1. Cd4Ba3Ge2 (C2/m): LDA density of states within about 0.2 eV of the Fermi energy 0.504 states/eV per atom
2. SnCdAg2Te4 (I-42m), +2% strain along [001], no Poisson relaxation: HSE06 photon energy at which the absorption coefficient reaches 10 μm⁻¹ 1.434 eV, optical reflectivity at a wavelength of 589 nm 28.00 %, refractive index at a wavelength of 589 nm 2.898, k at 589 nm 0.951, refractive index at a wavelength of 193 nm 1.643, k at 193 nm 1.953
3. C8H12S4 (P-1), at 4.5 GPa: rVV10 (remark: doubtful: the cell isn't fully relaxed) cell volume per atom 9.0 Å³/atom
4. Pd6Co2FeMn (P21/m), at the lattice parameters of MnFeCo2Ni6: r2SCAN density of states within about 0.4 eV of the Fermi energy 0.587 states/eV per atom, spin polarization near EF -49.66 %, largest single-site spin moment (m_max) 3.710 μ_B
5. InBiS2 (P2/c): PBEsol density of states within about 0.2 eV of the Fermi energy 0.164 states/eV per atom
6. CuBaSi (P63/mmc): PBEsol compression modulus 56 GPa
7. AuPd2Nb (R-3m), at the lattice parameters of VPd2Au: PBEsol density of states within about 0.2 eV of the Fermi energy 0.675 states/eV per atom, average electron speed at the Fermi level 5.741 10⁵ m/s, G_Hill 70.38 GPa, Young's modulus (Voigt–Reuss–Hill average) 194.2 GPa, single-crystal elastic constant C11 366.3 GPa, single-crystal elastic constant C12 239.7 GPa
8. NaTaI6 (C2/m), -2% biaxial strain in the (010) plane: GLLB-SC calculated energy gap 1.77 eV
9. RuZn7 (Fm-3m): PET-OMat-S (machine-learned potential) formation energy from the elements -0.09 eV/atom
10. NaBrF2 (R-3m), at 5 GPa: PBE0 calculated energy gap 3.53 eV
11. Ni8RhMo2 (C2/m): HSE06 (remark: doubtful: it includes the strain energy of another functional's geometry) formation energy from the elements 0.10 eV/atom
12. GaIn3As3Sb (P4/mmm): BEEF-vdW cell volume per atom 25.2 Å³/atom
13. TaNb6WC4 (P3m1): r²SCAN+SOC density of states within about 0.4 eV of the Fermi energy 0.376 states/eV per atom
14. Sn2NiCuAg4 (Pm), +0.5% strain applied along the [100] axis: PBEsol density of states within about 0.2 eV of the Fermi energy 0.363 states/eV per atom
15. C19H14F6N2 (P-1): HSE06+D3 calculated energy gap 2.69 eV
16. Al2In3N3Sb2 (Imm2): PET-OMat-S (machine-learned potential) formation energy from the elements -0.01 eV/atom
17. NiAu6In2 (C2/m): r2SCAN ρ 15.52 g/cm^3, mean nearest-neighbor separation 2.816 Å, unit-cell parameter a 9.501 Å, b-axis lattice constant 4.130 Å, c-axis length 8.608 Å, β (conventional cell) 111.4 degrees
18. B3P2As (Pmm2), at 4 GPa: vdW-DF3-opt1 calculated lowest direct band-gap energy E_dir 1.217 eV
19. LuMg2SbO6 (R3): PBEsol formation energy from the elements -2.61 eV/atom
20. ZnPb2Sn3Te5Se (Cm): PBEsol formation energy from the elements -0.30 eV/atom
21. Pt2SnHfS8 (C2/m): r2SCAN ρ 6.010 g/cm^3, mean nearest-neighbor separation 2.431 Å, unit-cell parameter a 12.09 Å, b-axis lattice constant 7.171 Å, c-axis length 7.324 Å, β (conventional cell) 124.8 degrees
22. Cd2Sn3O8 (C2/m): PET-OMat-S (machine-learned potential) cell volume per atom 14.3 Å³/atom
23. Ni5Fe2Cr (I4/mmm): PBEsol (remark: doubtful) net spin moment 0.66 Bohr magnetons per atom
24. Ag2LiCl3 (Cmcm): r2SCAN cell volume per atom 20.1 Å³/atom
25. AlPtMn6 (Pm-3): r²SCAN+SOC density of states within about 0.2 eV of the Fermi energy 0.585 states/eV per atom, largest single-site spin moment (m_max) 3.753 μ_B, maximum magnitude of the site-projected orbital moment 0.050 μ_B
26. monoclinic Cu2GeS3, (100) in-plane biaxial strain of -3%: HSE06 cell volume per atom 17.8 Å³/atom
27. MnP-type MoAs (Pnma): PBEsol+DMFT highest long-lived on-site d-electron moment in the paramagnetic (PM) phase 0.139 μ_B, highest instantaneous on-site magnetic moment of the d electrons 1.760 μ_B, mass enhancement factor 1.143
28. CaBNO5 (P3121): optB88-vdW calculated energy gap 3.20 eV
29. CdSe (P63/mmc): r²SCAN+rVV10 G_Hill 14.28 GPa, Young's modulus (Voigt–Reuss–Hill average) 39.52 GPa, Poisson's ratio (Voigt–Reuss–Hill average) 0.383; vs observed: CdSe (P63mc): shear modulus = 15.3 GPa, Young's modulus = 50 GPa, Poisson's ratio = 0.37
30. TiMgO3 (P4mm): PBEsol (remark: doubtful) electron effective mass 0.94 m0
31. W2HfSe8 (P-3m1): rev-vdW-DF2 cell volume per atom 28.5 Å³/atom
32. BaSrZr2O6 (Imm2): rigid-ion Morse (force field) cell volume per atom 14.5 Å³/atom